{"formula": "TaPd₄Pt₄", "sg": "I4/mmm", "xc": "r²SCAN", "interband part of Im ε(ω) at a photon energy of 3 eV": 22, "interband part of Im ε(ω) at a photon energy of 5 eV": 6.1}
{"formula": "Sc₃Ti₂TaN₆", "sg": "C2/m", "xc": "r²SCAN", "interband part of Im ε(ω) at a photon energy of 3 eV": 2.8, "interband part of Im ε(ω) at a photon energy of 5 eV": 5.4}
{"formula": "Zr₄C₃P", "sg": "P6₃/mmc", "xc": "r²SCAN", "interband part of Im ε(ω) at a photon energy of 0.5 eV": 8.5, "interband part of Im ε(ω) at a photon energy of 0.75 eV": 9.5, "interband part of Im ε(ω) at a photon energy of 1 eV": 18, "interband part of Im ε(ω) at a photon energy of 1.25 eV": 26, "interband part of Im ε(ω) at a photon energy of 1.5 eV": 29, "interband part of Im ε(ω) at a photon energy of 2 eV": 12}
{"formula": "Sc2Ge", "sg": "Pnma", "xc": "r²SCAN", "interband part of Im ε(ω) at a photon energy of 0.5 eV": 34, "interband part of Im ε(ω) at a photon energy of 0.75 eV": 34, "interband part of Im ε(ω) at a photon energy of 1 eV": 31, "interband part of Im ε(ω) at a photon energy of 1.25 eV": 24, "interband part of Im ε(ω) at a photon energy of 1.5 eV": 20, "interband part of Im ε(ω) at a photon energy of 2 eV": 18}
{"formula": "Ti₂MnRh", "sg": "P4/mmm", "xc": "r²SCAN", "interband part of Im ε(ω) at a photon energy of 0.5 eV": 80, "interband part of Im ε(ω) at a photon energy of 0.75 eV": 50, "interband part of Im ε(ω) at a photon energy of 1 eV": 35, "interband part of Im ε(ω) at a photon energy of 1.25 eV": 34, "interband part of Im ε(ω) at a photon energy of 1.5 eV": 32, "interband part of Im ε(ω) at a photon energy of 2 eV": 28}
{"formula": "Sc₄Bi₂SbTe", "sg": "P2/m", "xc": "r2SCAN+rVV10", "interband part of Im ε(ω) at a photon energy of 3 eV": 14, "interband part of Im ε(ω) at a photon energy of 5 eV": 7.8}
{"formula": "AuGeS", "sg": "Pmn21", "xc": "r²SCAN", "interband part of Im ε(ω) at a photon energy of 3 eV": 17, "interband part of Im ε(ω) at a photon energy of 5 eV": 6.8}
{"formula": "Ba2Pd4InGe3", "sg": "P-4m2", "xc": "r²SCAN", "interband part of Im ε(ω) at a photon energy of 3 eV": 5.8, "interband part of Im ε(ω) at a photon energy of 5 eV": 6.8}
{"formula": "La₅AuIn₂", "sg": "Pbam", "xc": "r²SCAN", "interband part of Im ε(ω) at a photon energy of 0.5 eV": 63, "interband part of Im ε(ω) at a photon energy of 0.75 eV": 54, "interband part of Im ε(ω) at a photon energy of 1 eV": 41, "interband part of Im ε(ω) at a photon energy of 1.25 eV": 34, "interband part of Im ε(ω) at a photon energy of 1.5 eV": 29, "interband part of Im ε(ω) at a photon energy of 2 eV": 18}
{"formula": "RaHg₅", "sg": "P6/mmm", "xc": "r²SCAN", "interband part of Im ε(ω) at a photon energy of 3 eV": 12, "interband part of Im ε(ω) at a photon energy of 5 eV": 2.9}
{"formula": "ZrPt₂Ag", "sg": "P4/mmm", "xc": "r²SCAN", "interband part of Im ε(ω) at a photon energy of 3 eV": 15, "interband part of Im ε(ω) at a photon energy of 5 eV": 13}
{"formula": "SrTl2", "sg": "P63/mmc", "xc": "r²SCAN", "interband part of Im ε(ω) at a photon energy of 3 eV": 11, "interband part of Im ε(ω) at a photon energy of 5 eV": 3.5}
{"formula": "Y₃Mg₃PdCuGa", "sg": "P6̄", "xc": "r²SCAN", "interband part of Im ε(ω) at a photon energy of 3 eV": 8.2, "interband part of Im ε(ω) at a photon energy of 5 eV": 6.8}
{"formula": "HfVCAs", "sg": "P3̄m1", "xc": "r²SCAN", "interband part of Im ε(ω) at a photon energy of 3 eV": 11, "interband part of Im ε(ω) at a photon energy of 5 eV": 8.9}
{"formula": "Y₂CuIn", "sg": "Fm3̄m", "xc": "r²SCAN", "interband part of Im ε(ω) at a photon energy of 3 eV": 12, "interband part of Im ε(ω) at a photon energy of 5 eV": 5.1}
{"formula": "CaBi₂Cu₂O₄Se₂", "sg": "I4/mmm", "xc": "r2SCAN+rVV10", "interband part of Im ε(ω) at a photon energy of 3 eV": 1.0, "interband part of Im ε(ω) at a photon energy of 5 eV": 5.9}
{"formula": "Ti₂GaSi", "sg": "P2₁/m", "xc": "r²SCAN", "interband part of Im ε(ω) at a photon energy of 3 eV": 13, "interband part of Im ε(ω) at a photon energy of 5 eV": 9.9}
{"formula": "Zr₂Ni₂Cu₂GaAl", "sg": "P4̄m2", "xc": "r²SCAN", "interband part of Im ε(ω) at a photon energy of 3 eV": 16, "interband part of Im ε(ω) at a photon energy of 5 eV": 13}
{"formula": "La2Zn5Ge", "sg": "Cmcm", "xc": "r²SCAN", "interband part of Im ε(ω) at a photon energy of 0.5 eV": 71, "interband part of Im ε(ω) at a photon energy of 0.75 eV": 39, "interband part of Im ε(ω) at a photon energy of 1 eV": 29, "interband part of Im ε(ω) at a photon energy of 1.25 eV": 25, "interband part of Im ε(ω) at a photon energy of 1.5 eV": 25, "interband part of Im ε(ω) at a photon energy of 2 eV": 23}
{"formula": "VRh₆Ir₂", "sg": "C2/m", "xc": "r²SCAN", "interband part of Im ε(ω) at a photon energy of 0.5 eV": 197, "interband part of Im ε(ω) at a photon energy of 0.75 eV": 133, "interband part of Im ε(ω) at a photon energy of 1 eV": 86, "interband part of Im ε(ω) at a photon energy of 1.25 eV": 71, "interband part of Im ε(ω) at a photon energy of 1.5 eV": 62, "interband part of Im ε(ω) at a photon energy of 2 eV": 40}
{"formula": "Ca₂LaS₃", "sg": "Immm", "xc": "r²SCAN", "interband part of Im ε(ω) at a photon energy of 0.5 eV": 0.73, "interband part of Im ε(ω) at a photon energy of 0.75 eV": 1.8, "interband part of Im ε(ω) at a photon energy of 1 eV": 1.3, "interband part of Im ε(ω) at a photon energy of 1.25 eV": 0.74, "interband part of Im ε(ω) at a photon energy of 1.5 eV": 0.45, "interband part of Im ε(ω) at a photon energy of 2 eV": 1.5}
{"formula": "ordered ScSb₀.₅P₀.₅", "sg": "P6₃/mmc", "xc": "r²SCAN", "interband part of Im ε(ω) at a photon energy of 0.5 eV": 15, "interband part of Im ε(ω) at a photon energy of 0.75 eV": 15, "interband part of Im ε(ω) at a photon energy of 1 eV": 13, "interband part of Im ε(ω) at a photon energy of 1.25 eV": 9.8, "interband part of Im ε(ω) at a photon energy of 1.5 eV": 9.3, "interband part of Im ε(ω) at a photon energy of 2 eV": 12}
{"formula": "BaIr₃Si₇", "sg": "R3̄c", "xc": "r²SCAN", "interband part of Im ε(ω) at a photon energy of 3 eV": 19, "interband part of Im ε(ω) at a photon energy of 5 eV": 16}
{"formula": "PdAu₃Al₂", "sg": "C2/m", "xc": "r²SCAN", "interband part of Im ε(ω) at a photon energy of 3 eV": 9.6, "interband part of Im ε(ω) at a photon energy of 5 eV": 5.5}